Calculated properties

amorphous oxide of In and Zn in the atomic ratio 1:2, O atom (bonded to 2 In and 2 Zn; 3.62 Å from the defect) at interstitial H (charge +1; as a hydroxyl; nearest metals Zn at 2.3 Å, Zn at 2.4 Å, Zn at 2.5 Å, In at 2.6 Å and Zn at 2.7 Å)
functional: HSE06 on r²SCAN geometries
remark: such values missed their lab check; a learned potential made the glass; includes a lasting rearrangement of the glass
¹⁷O quadrupole coupling C_Q (eQV_zz/h): -3.46 MHz

amorphous In-Ga-Zn-O (In:Ga:Zn = 2:3:1), O atom (bonded to 1 In, 2 Ga and 1 Zn at 1.88 to 2.13 Å), defect-free, quenched sample 5
functional: HSE06 on r²SCAN geometries
remark: such values missed their lab check; a learned potential made the glass
¹⁷O quadrupole coupling C_Q (eQV_zz/h): -2.19 MHz

amorphous oxide of In and Ga in the atomic ratio 3:1, O atom (bonded to 4 In; 2.29 Å from the defect) at an O vacancy holding two H (charge +2; as one H on metal and a hydroxyl; the missing O was bonded to 3 In and 1 Ga; nearest metals In at 2.1 Å, Ga at 2.2 Å, In at 2.2 Å, In at 2.5 Å and In at 3.4 Å)
functional: DFT-r2SCAN
remark: such values missed their lab check; a learned potential made the glass; the sign means little, as η is near 1
¹⁷O quadrupole coupling C_Q (eQV_zz/h): -1.90 MHz
quadrupolar asymmetry parameter η_Q: 0.99

amorphous oxide of In and Zn in the atomic ratio 5:1, O atom (of a hydroxyl; neighbours In at 2.14 Å (which has 5 O), In at 2.15 Å (6 O); H at 1.000 Å; 1.0 Å from the defect) at interstitial H (charge -1; as a hydroxyl; nearest metals In at 2.6 Å, In at 2.7 Å, In at 2.7 Å, In at 3.0 Å and In at 3.1 Å)
functional: LAK on r²SCAN geometries
remark: such values missed their lab check; a learned potential made the glass; it may ionize in a larger cell; metals trap two of the electrons, and in HSE06 such forms are almost never as stable as charge +1; includes a lasting rearrangement of the glass
¹⁷O quadrupole coupling C_Q (eQV_zz/h): 5.36 MHz
quadrupolar asymmetry parameter η_Q: 0.60

amorphous oxide of In and Zn in the atomic ratio 1:5, O atom (bonded to 4 Zn at 1.89 to 2.05 Å), defect-free, quenched sample 5
functional: DFT-r2SCAN
remark: such values missed their lab check; a learned potential made the glass
¹⁷O quadrupole coupling C_Q (eQV_zz/h): -1.88 MHz
quadrupolar asymmetry parameter η_Q: 0.84

In2O3 with an amorphous structure, O atom (bonded to 4 In at 2.09 to 2.27 Å) (the lower in coupling of 2 such), defect-free, quenched sample 7
functional: HSE06 on r²SCAN geometries
remark: such values missed their lab check; a learned potential made the glass
¹⁷O quadrupole coupling C_Q (eQV_zz/h): -2.05 MHz

amorphous Ga-Zn oxide (Ga:Zn = 1:5), O atom (bonded to 1 Ga and 2 Zn; 2.87 Å from the defect) at an O vacancy holding one H (charge -1; as H on metal; the missing O was bonded to 1 Ga and 3 Zn; nearest metals Zn at 1.6 Å, Zn at 2.2 Å, Zn at 2.2 Å, Ga at 2.3 Å and Zn at 3.3 Å)
functional: DFT-r2SCAN
remark: such values missed their lab check; a learned potential made the glass; it may ionize in a larger cell; metals trap two of the electrons, and in HSE06 such forms are almost never as stable as charge +1
¹⁷O quadrupole coupling C_Q (eQV_zz/h): 4.79 MHz
quadrupolar asymmetry parameter η_Q: 0.75

amorphous oxide of In and Zn in the atomic ratio 1:1, O atom (bonded to 2 In and 2 Zn; 2.90 Å from the defect) at an O vacancy with one H 2.0 Å away (charge -1; as H on metal; the missing O was bonded to 3 In and 1 Zn; the metals nearest to the vacant site are Zn at 1.5 Å, In at 2.0 Å, In at 2.3 Å, In at 2.8 Å and In at 3.0 Å)
functional: LAK on r²SCAN geometries
remark: such values missed their lab check; a learned potential made the glass; it may ionize in a larger cell; metals trap two of the electrons, and in HSE06 such forms are almost never as stable as charge +1; the sign means little, as η is near 1
¹⁷O quadrupole coupling C_Q (eQV_zz/h): -3.04 MHz

amorphous oxide of In and Zn in the atomic ratio 1:3, O atom (bonded to 4 Zn; 2.97 Å from the defect) at an O vacancy with one H 2.2 Å away (charge -1; as H on metal; the missing O was bonded to 1 In and 3 Zn; the metals nearest to the vacant site are Zn at 1.6 Å, In at 1.9 Å, Zn at 2.1 Å, Zn at 2.2 Å and Zn at 3.2 Å)
functional: LAK on r²SCAN geometries
remark: such values missed their lab check; a learned potential made the glass; the structure isn't a minimum in HSE06; it may ionize in a larger cell; metals trap two of the electrons, and in HSE06 such forms are almost never as stable as charge +1; the sign means little, as η is near 1
¹⁷O quadrupole coupling C_Q (eQV_zz/h): 1.71 MHz

amorphous In-Ga-Zn-O (In:Ga:Zn = 4:1:1), O atom (bonded to 4 In; 3.11 Å from the defect) at an O vacancy holding one H (charge +1; as H on metal; the missing O was bonded to 3 In; nearest metals In at 2.1 Å, In at 2.2 Å, In at 2.9 Å, In at 3.7 Å and In at 3.7 Å)
functional: LAK on r²SCAN geometries
remark: such values missed their lab check; a learned potential made the glass
¹⁷O quadrupole coupling C_Q (eQV_zz/h): 2.24 MHz

amorphous In-Ga-Zn oxide (In:Ga:Zn = 3:2:1), O atom (bonded to 2 In and 1 Ga; 2.67 Å from the defect) at an O vacancy with two H 2.1 and 4.1 Å away (charge +2; as one H on metal and a hydroxyl; the missing O was bonded to 1 In and 2 Ga; the metals nearest to the vacant site are Ga at 2.4 Å, In at 2.5 Å, Ga at 2.6 Å, In at 3.2 Å and In at 3.3 Å)
functional: LAK on r²SCAN geometries
remark: such values missed their lab check; a learned potential made the glass
¹⁷O quadrupole coupling C_Q (eQV_zz/h): 5.28 MHz

amorphous oxide of Ga and Zn in the atomic ratio 2:1, O atom (bonded to 3 Ga; 3.22 Å from the defect) at an O vacancy (charge 0; the missing O was bonded to 3 Ga; nearest metals Ga at 1.6 Å, Ga at 1.7 Å, Zn at 3.4 Å, Zn at 3.4 Å and Ga at 3.5 Å)
functional: DFT-r2SCAN
remark: such values missed their lab check; a learned potential made the glass; includes a lasting rearrangement of the glass
¹⁷O quadrupole coupling C_Q (eQV_zz/h): 5.98 MHz
quadrupolar asymmetry parameter η_Q: 0.12

Ga2O3 with an amorphous structure, O atom (bonded to 3 Ga at 1.82 to 1.98 Å), defect-free, quenched sample 8
functional: DFT-r2SCAN
remark: such values missed their lab check; a learned potential made the glass
¹⁷O quadrupole coupling C_Q (eQV_zz/h): 5.77 MHz
quadrupolar asymmetry parameter η_Q: 0.88

amorphous oxide of In and Ga in the atomic ratio 1:2, O atom (bonded to 3 Ga at 1.85 to 1.94 Å), defect-free, quenched sample 6
functional: DFT-r2SCAN
remark: such values missed their lab check; a learned potential made the glass
¹⁷O quadrupole coupling C_Q (eQV_zz/h): 4.31 MHz
quadrupolar asymmetry parameter η_Q: 0.59

low-density amorphous InGaZnO4 (5.53 g/cm³), O atom (bonded to 2 In and 1 Ga; 3.78 Å from the defect) at an O vacancy with one H 2.5 Å away (charge -1; as H on metal; the missing O was bonded to 4 In; the metals nearest to the vacant site are In at 1.9 Å, In at 2.0 Å, In at 2.5 Å, In at 2.7 Å and Ga at 3.6 Å)
functional: LAK on r²SCAN geometries
remark: such values missed their lab check; a learned potential made the glass; metals trap two of the electrons, and in HSE06 such forms are almost never as stable as charge +1; includes a lasting rearrangement of the glass
¹⁷O quadrupole coupling C_Q (eQV_zz/h): 4.62 MHz

amorphous In-Ga-Zn-O (In:Ga:Zn = 10:1:1), O atom (bonded to 2 In and 1 Ga; to 2 In, 1 Ga and 1 Zn without the defect; 3.19 Å from the defect) at interstitial H (charge +1; as a hydroxyl; nearest metals In at 2.7 Å, In at 2.7 Å, In at 2.9 Å, Zn at 3.1 Å and In at 3.1 Å)
functional: DFT-r2SCAN
remark: such values missed their lab check; a learned potential made the glass
¹⁷O quadrupole coupling C_Q (eQV_zz/h): 4.31 MHz
quadrupolar asymmetry parameter η_Q: 0.77